DFT results

At the r²SCAN level, the TaBO4(101) surface (I4_1/amd) shows an ionization potential of 7.5 eV.
At the r²SCAN level, the (110) surface of Cu2GaAlS4 (I-4) shows a surface energy of 0.6 J/m2.